Ag5ZnIn [P4/mmm], Mg substituting for In, 1 in 4 by r²SCAN -> lattice constant a 4.192 Å, lattice constant c 7.283 Å, mean distance from the doped site to its 12 nearest neighbours 2.932 Å, change in volume per atom -0.755 %
cubic Pd3In7 [Im-3m], Sb-on-Pd substitution (Sb_{Pd}), 1 in 12 by r²SCAN -> lattice constant a 9.588 Å, mean distance from the doped site to its 9 nearest neighbours 3.077 Å, change in volume per atom 2.863 %
tetragonal TiTa5Pt2 [P-4m2] by r²SCAN -> lattice constant a 5.154 Å, lattice constant c 5.108 Å
rock-salt SnSe by r²SCAN -> lattice constant a 6.019 Å; vs experiment: a = 6.02 Å (halite, 298 K)
orthorhombic TiSbTe [Immm] by r²SCAN -> lattice constant a 3.767 Å, lattice constant b 5.688 Å, lattice constant c 13.06 Å, density 7.054 g/cm³, mean distance to the nearest neighbour 2.823 Å, shortest distance between two atoms 2.811 Å
WAu5Pd2 [Fmmm] by r²SCAN -> lattice constant a 6.022 Å, lattice constant b 8.000 Å, lattice constant c 11.05 Å, density 17.23 g/cm³, mean distance to the nearest neighbour 2.720 Å, mean distance from Pd to its 12 nearest neighbours 2.873 Å
trigonal Ba6PtSb2 [P31m], Pb-on-Sb substitution (Pb_{Sb}), 1 in 6 by r²SCAN -> lattice constant a 9.139 Å, lattice constant c 4.994 Å, mean distance from the doped site to its 9 nearest neighbours 3.653 Å, change in volume per atom 0.515 %
tetragonal MgPtAl5 [P4/mmm] by r²SCAN -> lattice constant a 4.222 Å, lattice constant c 6.771 Å
rhombohedral InGa4As3Sb2 [R3m], Ge-on-Ga substitution (Ge_{Ga}) (next to 3 As and 1 Sb), 1 in 12 by r²SCAN -> lattice constant a 4.232 Å, lattice constant c 51.42 Å, mean distance from the doped site to its 4 nearest neighbours 2.624 Å, change in volume per atom 0.914 %
gahnite (ZnAl2O4), Au-on-Al substitution (Au_{Al}), 1 in 16 by HSE -> lattice constant a 8.135 Å, mean distance from the doped site to its 6 nearest neighbours 2.150 Å, change in volume per atom 2.035 %
orthorhombic Ga3AlP4 [C2221], In-on-Ga substitution (In_{Ga}) (site 1 of 2), 1 in 12 by r²SCAN -> lattice constant a 10.97 Å, lattice constant b 10.97 Å, lattice constant c 5.488 Å, mean distance from the doped site to its 4 nearest neighbours 2.515 Å, change in volume per atom 1.516 %
triclinic Ga8As3Sb5 [P1] by r²SCAN -> lattice constant a 4.219 Å, lattice constant b 7.308 Å, lattice constant c 13.98 Å
cubic YRhSb [F-43m] by r²SCAN -> lattice constant a 6.521 Å, density 7.512 g/cm³, mean distance to the nearest neighbour 2.824 Å, shortest distance between two atoms 2.824 Å
monoclinic KEuSiS4 [P21/m], Al-on-Si substitution (Al_{Si}), 1 in 4 by GGA-PBEsol -> lattice constant a 6.804 Å, lattice constant b 5.811 Å, lattice constant c 8.971 Å, mean distance from the doped site to its 4 nearest neighbours 2.227 Å, change in volume per atom 1.206 %
Heusler MnCo2Si, Pd-on-Co substitution (Pd_{Co}), 1 in 16 by r²SCAN -> lattice constant a 5.623 Å, mean distance from the doped site to its 8 nearest neighbours 2.514 Å, change in volume per atom 2.135 %
monoclinic InAl5P2Sb4 [Cm], Ga-on-Al substitution (Ga_{Al}) (site 2 of 5), 6.67% Ga by HSE -> lattice constant a 18.51 Å, lattice constant b 4.235 Å, lattice constant c 8.495 Å, mean distance from the doped site to its 4 nearest neighbours 2.596 Å, change in volume per atom -0.010 %
tetragonal YSc2ZrSb2 [I4mm], Nb-on-Zr substitution (Nb_{Zr}), 1 in 5 by r²SCAN -> lattice constant a 4.226 Å, lattice constant c 16.05 Å, mean distance from the doped site to its 5 nearest neighbours 3.045 Å, change in volume per atom -0.594 %
orthorhombic Pt6Ni5P [Immm], Pd-on-Ni substitution (Pd_{Ni}) (site 3 of 3), 6.67% Pd by r²SCAN -> lattice constant a 3.964 Å, lattice constant b 7.026 Å, lattice constant c 11.51 Å, mean distance from the doped site to its 12 nearest neighbours 2.732 Å, change in volume per atom 1.194 %
tetragonal Ba2RuN2 [I4/mmm], La-on-Ba substitution (La_{Ba}), 1 in 10 by r²SCAN -> lattice constant a 4.147 Å, lattice constant c 12.87 Å, mean distance from the doped site to its 5 nearest neighbours 2.624 Å, change in volume per atom -2.465 %
monoclinic In3Ga2As5 [C2], Sn-on-As substitution (Sn_{As}) (site 2 of 3), 1 in 15 by r²SCAN -> lattice constant a 13.30 Å, lattice constant b 5.936 Å, lattice constant c 9.418 Å, mean distance from the doped site to its 4 nearest neighbours 2.705 Å, change in volume per atom 1.641 %
tetragonal MgMnAu2 [P4/mmm], Zn-on-Mn substitution (Zn_{Mn}), 1 in 8 by GGA-PBEsol -> lattice constant a 3.196 Å, lattice constant c 6.445 Å, mean distance from the doped site to its 8 nearest neighbours 2.724 Å, change in volume per atom -0.253 %
monoclinic In2Ga3P5 [C2], Cd-on-Ga substitution (Cd_{Ga}) (site 2 of 2), 16.7% Cd by r²SCAN -> lattice constant a 12.73 Å, lattice constant b 5.670 Å, lattice constant c 8.969 Å, mean distance from the doped site to its 4 nearest neighbours 2.529 Å, change in volume per atom 2.111 %
Nb2Mo2AlC3 [P63/mmc], P substituting for C (next to 3 Mo and 3 Nb), 4.17% P by r²SCAN -> lattice constant a 3.137 Å, lattice constant c 23.71 Å, mean distance from the doped site to its 6 nearest neighbours 2.365 Å, change in volume per atom 1.214 %
trigonal GaBAs2 [P3m1], Cd-on-Ga substitution (Cd_{Ga}), 1 in 9 by r²SCAN -> lattice constant a 3.666 Å, lattice constant c 6.250 Å, mean distance from the doped site to its 4 nearest neighbours 2.499 Å, change in volume per atom 0.650 %